Calculated properties

Q: What does PBEsol on r2SCAN+rVV10 geometries give for a Pca2_1 Hf0.5Zr0.5O2 (110) slab in vacuum (8 cation layers) (polar c axis, layer-by-layer Hf/Zr ordering, 1 adsorbed H2O per face per 37 Å² surface unit cell) (remark: not checked against measurements)?
A: The relative energy (references: bulk monoclinic P21/c and free H2O, 0 K) is 265.6 meV per cation and the E(parent bulk) − E(monoclinic P21/c bulk) is 55.8 meV per cation.

Task: estimate the HSE06 on r2SCAN+rVV10 geometries result for an unsupported 8-cation-layer ZrO2 (001) slab cleaved from the monoclinic P21/c phase (2 H2O adsorbed on each surface per 27 Å² cell) (remark: not checked against measurements).
Answer: relative energy (references: bulk monoclinic P21/c and free H2O, 0 K) 4.1 meV per cation

Q: What does r2SCAN on r2SCAN+rVV10 geometries give for an unsupported 2-cation-layer HfO2 (-111) slab cleaved from the monoclinic P21/c phase (4 H2O adsorbed on each surface per 44 Å² cell) (remark: not checked against measurements)?
A: The relative energy (references: bulk monoclinic P21/c and free H2O, 0 K) is -286.6 meV per cation.